Calculated properties

ZnRh2Ta (No. 139), (100) surface, 6.1 Å thick film
functional: r2SCAN+SOC
surface energy: 2.56 J m⁻²

RuMo (No. 5), (100) surface, 3.5 Å thick film
functional: GGA-PBEsol
surface energy: 3.04 J m⁻²

CrB-type VB (No. 63), (100) surface, 4.5 Å thick film
functional: LDA
surface energy: 4.95 J m⁻²

YWN3 (C2/c), (001) surface, 8.7 Å film
functional: TM
remark: doubtful: it includes the strain energy of another functional's geometry
surface energy: 1.81 J m⁻²